Formula  Space group  System  Theory  Electronic density of states near the Fermi level (within about 0.4 eV) [states/eV per atom]
intermetallic IrCoRhAl4  Amm2  -  DFT-PBEsol  0.421
intermetallic V2MoRu  P4/mmm  neutral point defect Vac_V, 32-atom cell  r²SCAN+SOC  0.630
B20 PtAl  -  -  MS-PBEl  0.194
intermetallic Ru5CuAl6  Immm  -  vdW-DF-C09  0.544
intermetallic PdZn3  C2/m  neutral point defect V_Pd, 32-atom cell  WC  0.292
ordered CaHf0.5Zr0.5Sb2  P2/m  neutral point defect Hf_Ca (site 1 of 2), 32-atom cell  DFT (r2SCAN)  0.293
W2TiMoTe8 (tungsten titanium molybdenum telluride)  P3m1  point defect Ta_W (site 1 of 2), 1 in 6  rev-vdW-DF2  0.381
Ge1 La6 Te5  C2/m  point defect Se_Te (site 3 of 3), 1 in 15  r²SCAN+SOC  0.545